First-principles data

Crystal	Space group	Case	Theory	Remark	Result
cobalt aluminum silicide Co2AlSi2	#164	-	PET-OMAD-S (machine-learned potential)	-	elastic stiffness constant C44 83.75 GPa; VRH Poisson's ratio 0.257; longitudinal sound velocity vl (polycrystalline) 7.562 km s⁻¹; polycrystalline shear wave velocity 4.324 km s⁻¹; ΘD (elastic) 624.1 K
RbBrF2	#166	(0001) in-plane biaxial strain of -2.25%	r²SCAN+D3(BJ)	-	ε(0) 5
YZrIr2Al	I-4m2	-2.4% uniaxial strain along [001]	DFT-PBEsol	without LO-TO splitting	top zone-centre optical mode 333 1/cm
Ti6Mn3TlSn2 intermetallic	#65	-	DFT-PBEsol	-	B0 127 GPa
Co3NiAl8	Pm-3m	-	DFT-HSE06	-	average DOS within approximately ±0.4 eV of the Fermi level 0.445 states/eV per atom; alloy formation enthalpy from the Fm-3m parent compounds CoAl2 and NiAl2 -1.681 meV per atom
In4BAs5	#82	-	MACE-MPA-0 (machine-learned potential)	-	volume per atom 26 Å³/atom
BiInSb2S6	#8	external pressure of 8 GPa	vdW-DF3-opt1	-	volume per atom 21 Å³/atom
HfRhPdZn intermetallic	#119	with the lattice vectors of HfRhNiZn	DFT-r2SCAN	-	ρph(300 K) in the ab plane 32.35 μΩ·cm; phonon contribution to the c-axis resistivity at room temperature 3.958 μΩ·cm; λe-ph 0.200; electronic mean free path at room temperature 14.66 nm
MgCdSeS	#25	-	DFT-PBEsol	without LO-TO splitting	top zone-centre optical mode 270 1/cm
C14 ZrAl2	#194	-	DFT-PBEsol	doubtful	ρph(300 K) in the ab plane 41.48 μΩ·cm; phonon contribution to the c-axis resistivity at room temperature 34.17 μΩ·cm; λe-ph 0.163; electronic mean free path at room temperature 10.49 nm
tantalum tungsten molybdenum sulfide TaWMo2S8	#156	(0001) in-plane biaxial strain of +0.5%	HISS	-	calculated VBM–CBM gap 0.0 eV
potassium scandium ruthenium oxide K2ScRuO6	#38	with the lattice vectors of K2TiRuO6	revTPSS	-	magnetization M 0.1 μ_B/atom
indium nickel fluoride InNiF6	#148	-	DFT-r2SCAN	-	c lattice constant 13.74 Å; density 4.673 g/cm^3; average nearest-neighbour interatomic distance 1.919 Å; minimum first-shell distance around In 2.082 Å; distance from indium to the furthest atom in its first coordination sphere 2.082 Å
SnSi6C2Ge5	#160	-	DFT-r2SCAN	-	lowest zone-center optical phonon frequency (negative if imaginary) 48.08 1/cm
RhAg3Zn4 intermetallic	#123	-	SevenNet-l3i5 (machine-learned potential)	without LO-TO splitting	top zone-centre optical mode 192 1/cm
sodium actinium lutetium telluride Na2AcLuTe4	#10	-	DFT-r2SCAN	-	volume per atom 34 Å³/atom